At the linear response in r2SCAN level, CaPdIn4 in Pmma, No. 51 (spin-orbit: if heavy) shows a total EPC strength of 0.42.
At the linear response in r2SCAN level, Ho3N2Se in P-3m1 (spin-orbit: if heavy) shows a total EPC strength of 0.27.
At the linear response in r2SCAN level, Ti4AlCO2 in P63/mmc, No. 194 shows a total EPC strength of 0.51.
According to linear response in r2SCAN, ordered Hf0.125Zr0.875 in Immm, No. 71 has a total EPC strength of 1.01.
According to linear response in r2SCAN, Dy2Hg3 in I4/mmm, No. 139 has a total EPC strength of 0.44.
At the linear response in r2SCAN level, ordered Zr0.8Ti0.2N in I4/m, No. 87 shows a total EPC strength of 0.98.
At the linear response in PBEsol level, BaPd3Ge in Imma shows a total EPC strength of 0.36.
According to linear response in r2SCAN, LiPd3In4 in R-3m, No. 166 has a total EPC strength of 0.55.
At the linear response in r2SCAN level, Hf4AlC2 in Cmcm, No. 63 shows a total EPC strength of 0.35.
According to linear response in r2SCAN, ZrNb2C3 in Immm has a total EPC strength of 0.75.
At the linear response in PBEsol level, MoCoB2 in Pnma, No. 62 shows a total EPC strength of 0.58.
According to linear response in r2SCAN, LiCa2Al3 in R-3m, No. 166 has a total EPC strength of 0.47.
At the linear response in PBEsol level, Zr2Si in I4/mcm shows a total EPC strength of 0.21.
At the linear response in r2SCAN level, Ho5ZnSe4 in I4/m, No. 87 shows a total EPC strength of 0.29.
At the linear response in r2SCAN level, Sc2TiN3 in P-3m1, No. 164 (spin-orbit: if heavy) shows a total EPC strength of 0.37.
According to linear response in r2SCAN, Ti3C2P in P63/mmc, No. 194 has a total EPC strength of 0.37.